According to RPBE, the Co-doped Σ7 (0001) twist grain boundary of hcp Ru (0.75 at/nm² of solute) (remark: the same calculation in r2SCAN missed its lab check) has a most negative segregation energy among the sites, from the most stable site in bulk Ru (negative = attractive) of -0.21 eV.